DFT results

1. Ta6WMo (space group I4/mmm): DFT-PBEsol calculated electronic band gap 0.00 eV